Calculated properties

Y3Ti3Al2C2 (No. 35), zinc substituting for aluminum (12-fold site), 1 out of 6 | GGA-PBE | substitution energy E_sub 0.5 eV
RuNiAl2 (P4/mmm), Ir substituting for Ru, 1 in 8 | GGA-PBEsol (remark: doubtful: it includes the strain energy of another functional's geometry) | substitution energy E_sub -0.8 eV